{"formula": "Ta-V-Mn compound TaVMn2", "sg": "P4/mmm", "xc": "DFT (r2SCAN)", "small-sphere absorption in water over the 400–700 nm range [μm²/μm³]": 6.9, "small-sphere absorption in water over the 700–1350 nm range [μm²/μm³]": 2.0}
{"formula": "PdSc6As2S3", "sg": "C2/m", "xc": "DFT (r2SCAN)", "Drude plasma frequency [eV]": 2.61, "Fermi velocity v_F (rms) [×10⁵ m/s]": 3.30, "ρ_0 × λ [×10⁻¹⁶ Ω m²]": 25.9, "minimum plasma frequency [eV]": 1.95, "maximum plasma frequency [eV]": 3.21, "product of resistivity and electron mean free path along the most favourable axis [×10⁻¹⁶ Ω m²]": 18.9}
{"formula": "CsK2CaBr5 (cesium potassium calcium bromide)", "sg": "Immm", "xc": "r²SCAN+rVV10", "electron effective mass along c [m_0]": 0.39, "electron effective mass m_e* along the a direction [m_0]": 0.40, "electron effective mass m_e* along the b direction [m_0]": 0.44}
{"formula": "BaIn2Te4", "sg": "P4/nbm", "xc": "r²SCAN+rVV10 shifted to the HSE06 gap", "static refractive index n(0)": 2.77, "high-frequency dielectric constant ε_∞": 7.69, "index of refraction at 589 nm": 3.21, "zero-frequency electronic birefringence Δn(0)": 0.276, "birefringence Δn at 589 nm": 0.389, "threshold energy for direct absorption of 1 per micrometer [eV]": 2.40}
{"formula": "Ti3HfCN3", "sg": "Pm-3m", "xc": "DFT (r2SCAN)", "dip position in the reflection spectrum [nm]": 450, "reflectivity at the dip wavelength [%]": 23}
{"formula": "La-Au-Zn compound La3Au3Zn8", "sg": "C2/m", "xc": "DFT (r2SCAN)", "La 5d orbital occupancy per atom": 2.8, "occupied La 5d band centre relative to E_F [eV]": -2.38, "La 4f orbital occupancy per atom": 0.2, "occupied La 4f band centre relative to E_F [eV]": -1.69, "Au 5d orbital occupancy per atom": 9.7, "occupied Au 5d band centre relative to E_F [eV]": -4.96}
{"formula": "Rb2MnCl6", "sg": "Fm-3m", "xc": "r²SCAN+U+rVV10", "principal EFG component V_zz at the Rb site [×10²¹ V/m²]": 0.00, "principal EFG component V_zz at the Mn site [×10²¹ V/m²]": -0.011, "EFG asymmetry (Mn)": 0.00, "absolute value of eQV_zz/h at the manganese nucleus [MHz]": 0.088, "highest zero-field quadrupole resonance frequency of the Mn nuclei [MHz]": 0.026, "principal EFG component V_zz at the Cl site [×10²¹ V/m²]": 19.4}
{"formula": "Cs2GeCl4", "sg": "I4/mmm", "xc": "r²SCAN+rVV10", "principal EFG component V_zz at the Cs site [×10²¹ V/m²]": -1.20, "EFG asymmetry (Cs)": 0.00, "absolute value of eQV_zz/h at the cesium nucleus [MHz]": 0.099, "highest zero-field quadrupole resonance frequency of the Cs nuclei [MHz]": 0.021, "principal EFG component V_zz at the Ge site [×10²¹ V/m²]": 0.027, "EFG asymmetry (Ge)": 0.00}